Simulation summary

| Compound | Space group | Functional | Remark | Result | measured |
|---|---|---|---|---|---|
| scandium platinum germanide Sc16Pt7Ge8 | Pm | r²SCAN | - | largest atomic moment 0.10 μB; magnetisation 0.02 T; size of the spin polarisation at Fermi level 6 % | - |
| GdCu11(PO4)4 | Pm | r²SCAN | the magnetic order is undecided | largest atomic moment 6.84 μB; magnetisation 0.26 T; lead of parallel spins over the best other order -1 meV per magnetic atom | - |
| manganese aluminum chromium oxide MnAl3Cr4O12 | P-1 | r2SCAN+U | - | largest atomic moment 3.30 μB; magnetisation 0.00 T; lead of parallel spins over the best other order -54 meV per magnetic atom | - |
| strontium copper palladium oxide Sr7Cu16PdO24 | Pmm2 | r2SCAN+U | - | largest atomic moment 0.61 μB; magnetisation 0.00 T | - |
| Mn-Rh-Pd-Ga compound MnRhPdGa | P21/m | r²SCAN | - | largest atomic moment 4.01 μB; magnetisation 0.00 T; size of the spin polarisation at Fermi level 0.00 %; lead of parallel spins over the best other order -34 meV per magnetic atom | - |
| magnesium nickel molybdenum oxide Mg7NiMo16O32 | Cmm2 | r2SCAN+U | the magnetic order is undecided | largest atomic moment 1.75 μB; magnetisation 0.00 T | - |
| L21 Co2ZrAl | - | r²SCAN | - | largest atomic moment 1.26 μB; magnetisation 0.00 T; size of the spin polarisation at Fermi level 0.00 %; lead of parallel spins over the best other order -52 meV per magnetic atom | saturation moment per atom = 0.152 μB (at 4.2 or 5 K) |
| Sc4N3Br | R-3m | r²SCAN | the magnetic order is undecided | largest atomic moment 0.11 μB; magnetisation 0.06 T; size of the spin polarisation at Fermi level 57 %; lead of parallel spins over the best other order 2 meV per magnetic atom | - |
| aluminum vanadium oxide Al7VO12 | R3 | r2SCAN+U | - | largest atomic moment 1.52 μB; magnetisation 0.00 T; lead of parallel spins over the best other order -2 meV per magnetic atom | - |
| cobalt nickel nitride Co2NiN | C2221 | r²SCAN | - | largest atomic moment 1.44 μB; magnetisation 0.00 T; size of the spin polarisation at Fermi level 0.00 %; lead of parallel spins over the best other order -29.8 meV per magnetic atom | - |
| Ag3AuRu2(SO4)6 | P-1 | r²SCAN | the magnetic order is undecided | largest atomic moment 0.87 μB; magnetisation 0.05 T; size of the spin polarisation at Fermi level 100 % | - |
| ScIrMo4O12 | Cmm2 | r2SCAN+U | the magnetic order is undecided | largest atomic moment 1.19 μB; magnetisation 0.34 T; size of the spin polarisation at Fermi level 100 %; lead of parallel spins over the best other order 2.6 meV per magnetic atom | - |
| potassium scandium zirconium sulfide KSc3Zr2S6 | R-3m | r²SCAN | - | largest atomic moment 0.23 μB; magnetisation 0.00 T; size of the spin polarisation at Fermi level 0.00 %; lead of parallel spins over the best other order -5 meV per magnetic atom | - |
| Ca6Zr7Tc(BO3)14 | R-3 | r²SCAN | the magnetic order is undecided | largest atomic moment 3.64 μB; magnetisation 0.07 T; lead of parallel spins over the best other order -1 meV per magnetic atom | - |
| EuHg7P16 | P-6m2 | r2SCAN+rVV10 | the magnetic order is undecided | largest atomic moment 6.93 μB; magnetisation 0.17 T; size of the spin polarisation at Fermi level 5 %; lead of parallel spins over the best other order -1 meV per magnetic atom | - |
| AuBe5-type ZrNi5 | F-43m | r²SCAN | - | largest atomic moment 0.70 μB; magnetisation 0.25 T; size of the spin polarisation at Fermi level 61 %; lead of parallel spins over the best other order 63 meV per magnetic atom | - |